crystal	symmetry	case	functional	remark	l = 1 component of the spin population in the atom's PAW sphere [electrons]
alpha-quartz SiO2	P3221	Sn on Si's site next to Sn on Si's site, charge -1, spin 1/2, about C1 symmetry, nucleus: O with 1 Si at 1.60 Å and 1 Sn at 1.97 Å, 3.86 Å from the atom with the most spin	HSE06	a lower, rearranged state exists	0.071
wurtzite AlN	P63mc	Be on Al's site next to S on N's site, charge +1, spin 1/2, about Cs symmetry, nucleus: N with 4 Al at 1.89 Å, 2.89 Å from the atom with the most spin	HSE06	-	0.028